Calculated properties

When BaCuGeSr(11-20) surface (R3m) (film thickness 10.8 Å) is calculated with DFT-PBEsol, the DOS within ~0.2 eV of EF is 0.682 states/eV per atom. We ran DFT-r2SCAN on Ca8Ga2Si (C2/m) and found that its DOS within ~0.4 eV of EF is 0.523 states/eV per atom. When a neutral Ba vacancy defect (v_Ba) (7-fold site) in Ba4Zn3 (R-3m) (28-site supercell, μ_Zn at the Zn-rich limit) is calculated with r²SCAN+D3(BJ)-ATM+SOC (remark: doubtful: it includes the strain energy of another functional's geometry), the energy of formation is 1.52 eV. We ran AM05 on a slab model of the (100) surface of BaBiCdF (≈9-Å-thick layer with the outermost Bi substituted by P, indices in the ordered crystal's lattice basis) and found that its IP is 2.10 eV. When AgMnS4Zr (Imma) is calculated with DFT-HSE06 (remark: not the ground state; doubtful: it includes the strain energy of another functional's geometry), the ΔHf is -1.03 eV/atom. When Al2Ru(001) surface (Fddd) (film thickness 8.8 Å) is calculated with optB86b-vdW (remark: doubtful: it includes the strain energy of another functional's geometry), the γ_surf is 2.15 J/m2. We ran DFT (LDA) on Bi2CaO4(010) surface (Fdd2) (film thickness 8.9 Å) and found that its electron affinity (EA) is 3.18 eV. We ran r²SCAN-L on a neutral Ru vacancy defect (v_Ru) in AsMgRu (Pnma) (relative to the pure elements, supercell of 24 atoms) (remark: doubtful: it includes the strain energy of another functional's geometry) and found that its energy of formation is 0.53 eV. When a neutral Bi vacancy (4-fold site) in CsMg4Bi3 (P4/mmm) (32-atom cell) is calculated with DFT-HSE06, the theoretical widest band gap in the vicinity of the Fermi level is 0.617 eV, the theoretical electronic gap between occupied and empty levels is 0.000 eV, the net spin magnetization integrated over the cell is 1 Bohr magnetons and the maximum atom-resolved spin moment is 0.047 Bohr magnetons. When Hg on the Li site (Hg_Li) in CrLiO4Rb (P63) (1-in-6 replacement) is calculated with DFT (LDA) (remark: doubtful: it includes the strain energy of another functional's geometry), the energy of substitution is 4.75 eV. When neutral H at an interstitial site (H_i) in Ba5Bi2O2 (P4/mmm) (relative to the pure elements, supercell of 36 atoms) is calculated with PBEsol+D3 (remark: doubtful: it includes the strain energy of another functional's geometry), the energy of formation is 0.06 eV. We ran DFT-HSE06 on Ni3Pt4Ta2(001) surface (C2/m) (film thickness 7.5 Å) and found that its E_vac − EF is 4.80 eV.